awaruite (FeNi3)
functional: PBEsol
remark: doubtful: the cell and its end members may not have kept one structure
energy of mixing from Ni and Fe in the Fm-3m structure: -96.07 meV/atom